* Ruddlesden-Popper Sr2SnO4 (I4/mmm, no. 139): PET-OMAD-S (machine-learned potential) V/N 14.7 Å³/atom
* Ge5HfN8 (I-4, no. 82): DFT-PBE ρ_calc 6.238 g/cc, nearest-neighbor distance averaged over all atoms 1.882 Å, a 7.044 Å, c lattice constant 7.013 Å, mean bond length between the Hf site and its 4 nearest neighbours 2.021 Å